Computed values

SnGe2SeTe2(11-20) surface (No. 156), slab thickness = 6.4 Å
functional: HSE06 hybrid DFT
remark: doubtful: the cell's symmetry or starting geometry may have kept it from a lower structure
conduction band minimum below the vacuum level: 4.14 eV

PdFeZrSi2 (No. 119)
functional: PBE+rVV10L
electronic density of states near the Fermi level (within about 0.2 eV): 0.550 states/eV per atom

CdSrSbF (No. 129)
functional: RPBE
m_e*: 0.20 m_0

MoWSe3Te (No. 156), Cr_Mo center, sublattice concentration 1/4
functional: rev-vdW-DF2
remark: doubtful
energy of substitution: 0.67 eV

orthorhombic RuSrO3(0 0 1) surface, slab thickness = 11.1 Å
functional: PBE+rVV10L
electronic density of states near the Fermi level (within about 0.2 eV): 0.935 states/eV per atom

AlInGaScO6 (No. 8)
functional: MACE-MPA-0 (machine-learned potential)
polycrystalline transverse sound velocity: 3.683 km/s
θ_D from elastic constants: 532.2 K

Nb2Ta2AsP3 (No. 25)
functional: r2SCAN meta-GGA
electronic density of states near the Fermi level (within about 0.4 eV): 0.193 states/eV per atom

cubic SnO2 (No. 205)
functional: DFT (PBEsol)
lattice parameter a: 5.113 Å
D_calc: 7.488 g/cm^3
avg. NN distance r_NN: 2.088 Å
shortest interatomic distance: 2.088 Å
expt.: SnO2 (cassiterite, P42/mnm): density = 6.95 g/cm³ (single crystal)

AlGaLa2O6 (No. 148), Zn_Ga center, sublattice concentration 1/4
functional: DFT (PBE)
lattice parameter a: 5.527 Å
c-axis lattice parameter: 13.32 Å
mean distance between the dopant and its 6 nearest neighbours: 2.070 Å
atomic volume change ΔΩ/Ω_0: 0.738 %

GeSiCSn (No. 156)
functional: DFT (PBEsol)
electronic density of states near the Fermi level (within about 0.2 eV): 0.069 states/eV per atom

IrTiO4, film, in (100) orientation,, thickness ≈ 10 Å, indexed as {110} in the underlying tetragonal cell, S substituted for the outermost O
functional: DFT (PBEsol)
work function Φ: 6.19 eV

Ga4AlSb3As2 (Imm2)
functional: MACE-MPA-0 (machine-learned potential)
polycrystalline shear modulus in the Voigt-Reuss-Hill approximation: 27.10 GPa
aggregate Young's modulus Y (VRH): 69.08 GPa
maximum zone-centre vibrational frequency of the computational cell: 306.0 1/cm
ΔE_mix vs. Imm2 Ga4AlSb5 and Imm2 Ga4AlAs5: 21.72 meV/atom
polycrystalline Poisson's ratio ν (Hill average): 0.275
Vickers hardness predicted by an empirical model: 4.092 GPa